When gaseous GaH2Me (name: dihydrido(methyl)gallium) is calculated with ωB97M-V without VV10//ωB97X-D3(BJ) (remark: not checked against measurements), the mean static electronic polarizability volume α′ is 6.68 Å³. We ran HSE06 (partly with r2SCAN force constants) + T-matrix and Boltzmann transport on La at the In position (LaIn) in InP (neutral, defect concentration 1 × 10²⁰ cm⁻³) (remark: the same calculation in r2SCAN missed its lab check; from a small supercell, whose images affect the defect strongly) and found that its κ_L (300 K, defect mass perturbation only) is 60.5 W m-1 K-1 and its lattice thermal conductivity at 300 K with defect scattering from force-constant changes only is 24.2 W m-1 K-1. We ran PBEsol + non-self-consistent spin-orbit coupling on rescaled r2SCAN geometries on a freestanding 0.48-nm-thick (111)-oriented thin film of Nb (space group Im-3m) (thickness 5 ML, temperature 300 K, current direction [10-1]) (remark: not checked against measurements) and found that its ballistic conductance per unit width is 4.06 G₀/nm, its area-specific ballistic conductance G_bal/A is 0.664 ×10¹⁵ S/m², its conductance per unit cross section relative to bulk in the ballistic limit is 0.347 and its conductivity normalised by its bulk value at the same constant τ is 0.196. When the polar dissociation of gaseous SiF3(OAc) under electron impact (negative ion: SiF3⁻, positive ion: rearranged OAc⁺) is calculated with B2GP-PLYP-D3(BJ)//ωB97X-D3(BJ) (remark: not checked against measurements), the E_th (thermochemical, 0 K) is 10.64 eV. When the Mg–vacancy complex (MgSi–VO) in quartz (SiO2) (space group P3_221) (charge +1, spin 1/2, about C1 symmetry, nucleus: O with 2 Si at 1.59 to 1.61 Å, 2.56 Å from the atom with the most spin) is calculated with HSE06 hybrid DFT (remark: HSE06, which gave the structure, may spread the hole too far), the atomic p spin population ρ_p (PAW sphere) is 0.029 electrons. When an O atom (bonded to 2 In and 2 Zn; 3.55 Å from the defect) at interstitial H (charge +1; as a hydroxyl; nearest metals Zn at 2.5 Å, Ga at 2.7 Å, In at 2.8 Å, Zn at 2.9 Å and Zn at 3.0 Å) in underdense amorphous InGaZnO4 of density 5.53 g/cm³ is calculated with r2SCAN meta-GGA (remark: such values missed their lab check; a learned potential made the glass), the oxygen-17 quadrupolar coupling C_Q is 1.25 MHz and the η (EFG) is 0.89. We ran r2SCAN on r2SCAN+rVV10 geometries on an I atom (in H2ISi; bonded to Si) of the adsorbed product of the step N-H* + SiH2I2 → N-SiH2I* + HI on β-Si3N4(0001) with 6.0 NH2 and 6.0 NH per nm² (coverage 0.67 per nm²) (remark: the product may have lower forms) and found that its I Bader charge (ground state) is -0.62 e, its Bader charge on I in the core-hole state, including the charge of the hole is 0.10 e and its screening electrons gained by the adsorbate with the core hole (Bader count, which overstates charge transfer) is 0.17. We ran rev-vdW-DF2//r2SCAN+rVV10 on the reaction Mo(PhEt)2 → C16H19Mo* + H* (by C-H scission, on the surface's metal atoms; Mo(PhEt)2 = bis(ethylbenzene)molybdenum) at a full inhibitor layer of pyridine (bound by pyridine → C5H4N* + ½ H2; 4.5 per nm²) on clean TiN(100) (simulation cell cross-section 1.78 nm²) (remark: not checked against measurements; a structure isn't fully relaxed; other bonds change too; the inhibitors move aside, over an unknown barrier) and found that its ΔE_rxn (separated reactants → adsorbed products) is 0.46 eV. We ran r2SCAN + transition-state theory with r2SCAN vibrations on an adsorbed Si atom on Si-terminated LaSi2(101) (ThSi2 structure) (topmost atoms moved to the most favorable positions found, as-cut periodicity retained) (remark: this method missed its lab check on pure metals' adatoms; a lower path may exist) and found that its log10 of the [010]-direction defect diffusion coefficient in cm²/s at 300 °C is -6.4, its decimal logarithm of the thickness-weighted surface mass diffusivity δD in cm³/s at 100 °C, [010] direction, in the stoichiometric crystal is -20.4, its decimal logarithm of the thickness-weighted surface mass diffusivity δD in cm³/s at 300 °C, [010] direction, in the stoichiometric crystal is -16.7 and its decimal logarithm of the thickness-weighted surface mass diffusivity δD in cm³/s at 400 °C, [010] direction, in the stoichiometric crystal is -15.7. When Rh at the In position (RhIn) in InAs (each chemical potential set to the energy per atom of the pure element) is calculated with r2SCAN+rVV10 with HSE06 band edges (remark: a lower state may be missing; not checked against measurements), the formation energy ΔE_f with the Fermi level at the center of the bandgap is 1.78 eV and the thermodynamically stable charge state at E_F = E_VBM + E_g/2 is 1 e. We ran r2SCAN meta-GGA on the anti-phase boundary on the (110) plane in GaN (space group F-43m) (after in-plane rigid-body translation from the ideal structure, repeat period 30 Å) (remark: not checked against measurements) and found that its calculated band gap of the perfect crystal is 2.183 eV. We ran r2SCAN meta-GGA on a Zn atom (neighbours O at 1.92, 1.97, 1.98 and 2.17 Å; nearest metal In at 2.91 Å) in amorphous 5:1:3 indium-gallium-zinc oxide (melt-quench model no. 4, without defects) (remark: not checked against measurements; a learned potential made the glass) and found that its Zn 1s binding energy shift in the initial-state approximation, relative to the Zn mean in the pristine film is 0.58 eV. When the reaction Ru(EtCp)2 → C14H17Ru* + H* (by C-H scission; Ru(EtCp)2 = bis(ethylcyclopentadienyl)ruthenium) at a full inhibitor layer of chlorotrimethylsilane (bound by SiMe3Cl → SiC3H8Cl* + ½ H2; 1.9 per nm²) on clean Ru(0001) (simulation cell cross-section 1.57 nm²) is calculated with optB88-vdW//r2SCAN+rVV10 (remark: not checked against measurements; other bonds change too; the inhibitors move aside, over an unknown barrier), the ΔE_rxn (separated reactants → adsorbed products) is -1.59 eV. When ion-pair production in the gas phase (e + ZrF4(NH3) → NH3⁺ + ZrF4⁻ + e) is calculated with ωB97M-V//ωB97X-D3(BJ) (remark: not checked against measurements), the E_th (thermochemical, 0 K) is 10.52 eV. We ran ωB97M-V with measured sublimation enthalpies and rev-vdW-DF2's formation energy of the solid on the reaction 2 Ru(dmbd)(CO)3(g) + 3 SiH4(g) → Ru2Si3(s) + 6 C2H2(g) + 6 CO(g) + 10 H2(g) (dmbd: 2,3-dimethylbutadiene) (remark: this method missed its lab check) and found that its heat of reaction at 298 K (ΔH) is 13.13 eV. We ran ωB97M-V//ωB97X-D3(BJ) on the gas-phase DEA pathway from BCl(NH2)2 to the fragment anion NH2⁻ and its neutral counterpart BCl(NH2) (remark: not checked against measurements) and found that its E_th (thermochemical, 0 K) is 4.92 eV. When a free-standing (011) slab of polar orthorhombic (Pca21) HfO2 with 8 cation layers (c as the polar axis, 3 O removed from each side per 37 Å² cell, 2 F added for every O removed) is calculated with r2SCAN on r2SCAN+rVV10 geometries (remark: not checked against measurements), the total energy of the corresponding bulk phase relative to the bulk m-phase (P21/c) is 61.7 meV per cation and the difference in vacuum energy level, positively poled face minus negatively poled face is -1.15 eV. When the Al-rich antiphase boundary on (1 0 0) with displacement vector 1/2[1 -1 0] in L12 Al3Lu is calculated with DFT (PBEsol) (remark: not checked against measurements), the areal energy of the APB, μ_Al equal to the energy per atom of elemental Al is 0.358 J/m^2. When an O vacancy (charge +2; 4.0 Å into the amorphous SiO2 from the interface; nearest its centre are Si at 2.0 Å, O at 2.2 Å and O at 2.4 Å) in a stack of SiO2 on 4H-SiC(11-20) is calculated with PBEsol on HSE06 geometries (remark: atoms' shifts narrowly missed their lab check; one small model of the interface), the Si 2p ΔBE due to the defect (initial state, single atom, r = 2.0 Å from the defect centre) is 2.73 eV, the O 1s ΔBE due to the defect (initial state, single atom, r = 2.2 Å from the defect centre) is 2.47 eV, the O 1s ΔBE due to the defect (initial state, single atom, r = 2.4 Å from the defect centre) is 1.53 eV, the O 1s ΔBE due to the defect (initial state, single atom, r = 2.6 Å from the defect centre) is 1.03 eV, the initial-state contribution to the defect-induced O 1s binding-energy shift ΔE_B, averaged over 2 atoms at a distance of 2.7 Å from the defect center is 2.51 eV and the O 1s ΔBE due to the defect (initial state, single atom, r = 2.8 Å from the defect centre) is 0.91 eV. We ran HSE06 hybrid DFT on a-HfO2/a-InGaZn4O7 interface with a nearby oxygen vacancy (distance from interface 1 into the amorphous InGaZn4O7: 2.7 Å) (remark: one site in one model; one charge is only metastable; includes a wider rearrangement of the stack; a lower structure may be missing; this method missed its lab check) and found that its Fermi level above the amorphous InGaZn4O7 VBM at which charge states +2 and +1 have equal formation energy is 3.60 eV. When aqueous H2O2 oxidation of the Si–H bond in the SiGe model cluster Si(GeH3)2(OH)–H (3 extra explicit H2O, [etchant] = 1 M, multistep oxidation pathway) is calculated with r2SCAN-D4/SMD//B3LYP-D4 (remark: this method missed its lab check; the change with temperature is unreliable), the log10 k (Eyring, per bond, k in s⁻¹, 80 °C, 1 M etchant) is 0.8. We ran r2SCAN-D4//ωB97X-D3(BJ) on the product complex of the gas-phase ligand exchange Ti(N(CH3)2)4 + AlH(CH3)2 → TiH(N(CH3)2)3 + Al(N(CH3)2)(CH3)2 (S = 0) (remark: not checked against measurements) and found that its H_rel (298 K, separated reactants as zero) is -137.3 kJ/mol. We ran optB88-vdW//rev-vdW-DF2 on the RuCl4 + AlH2 → AlH2Cl + RuCl3 reaction with all species adsorbed on Al-terminated RuAl(100) (remark: the same calculation in rev-vdW-DF2 missed its lab check) and found that its barrier height from the separately adsorbed reactants is 0.69 eV. When gas-phase bond cleavage in MoCl2Br2⁻ yielding MoCl2Br + Br⁻ is calculated with ωB97M-V//ωB97X-D3(BJ) (remark: not checked against measurements), the 0 K dissociation energy is 2.41 eV. We ran HSE06+D3(BJ) on a Se vacancy with added 2 F near the interface of amorphous HfO2 on monolayer WSe2 (defect depth 1.6 Å from interface 1, host monolayer WSe2) (remark: one site in one model) and found that its net spin magnetic moment in charge state -2 is 0.00 μ_B. We ran r2SCAN meta-GGA on La on Hf's site in a stack of amorphous HfO2 between TiN(001) electrodes with 5.2 more O per nm² (5.8 Å from the electrode's outer plane at interface 1, in the amorphous HfO2, at a site bonded to 7 O, 8.6×10¹³ per cm²) (remark: one site in one model; includes a wider rearrangement of the stack; not checked against measurements) and found that its energy to form the defect with electrons exchanged at the electrode Fermi level and atoms with dhcp lanthanum and hcp hafnium is 1.73 eV. We ran r2SCAN-D4/SMD//B3LYP-D4 on the reaction in water in which HF, acting with HCl, cleaves the Si–O bond of a Si(OSiH3)F2-OSiH3 cluster used to model SiO2 (associative reaction path, 1 M etchant as a preformed complex, 3 added explicit waters) (remark: this method missed its lab check) and found that its effective activation Gibbs energy at 25 °C (maximum rise above the lowest preceding minimum, reactants included) is 47.9 kJ/mol and its log10 of the per-bond transition state theory rate in s⁻¹ at 25 °C with 1 M preformed etchant complex is 4.4. When gaseous SeH(tBu) (name: (tert-butyl)hydridoselenium) is calculated with ωB97M-V//ωB97X-D3(BJ) (remark: not checked against measurements), the adiabatic ionisation potential (AIP) is 8.49 eV. We ran ωB97M-V//ωB97X-D3(BJ) on gaseous SnH3(OH) (name: trihydrido(hydroxo)tin) (remark: not checked against measurements; the ion is at best metastable) and found that its AEA is -0.09 eV and its anion VDE is 1.33 eV. When the reaction cyclo[C(CCH)CCHCHCH]* → cyclo[C(C)CCHCHCH]* + CH* on Ni/Si-terminated NiSi(111) is calculated with optB88-vdW//rev-vdW-DF2 (remark: not checked against measurements; the surface itself rearranges), the energy of reaction with all species adsorbed separately is 0.52 eV. We ran RPBE on PBEsol geometries on substitutional Zr on the Rh site at the 1/2⟨110⟩ 60° dislocation in Rh (space group Fm-3m) (dislocation with b = 1/2⟨110⟩ lying along ⟨110⟩ in the (111) slip plane, defect–image distance 8.0 Å along the line) (remark: the same calculation in r2SCAN missed its lab check in other metals) and found that its defect–dislocation interaction energy, with attraction counted as positive is 0.66 eV. We ran DD-r2SCAN on the F–H complex (F_O–H_i) in MgO (lowest-energy configuration for each charge state) (remark: not checked against measurements) and found that its defect relaxation volume for q = 0 is 10.8 Å³, its strain derivative of the formation energy in charge state 0 under tensile biaxial strain in the (001) plane is -171 meV/%, its strain sensitivity of the defect formation energy under [110] uniaxial tensile stress, signed minimum over orientations (q = 0) is -118 meV/% and its maximum ∂E_form/∂ε over orientations, uniaxial tension along [110] with lateral relaxation, charge state 0 is -42 meV/%.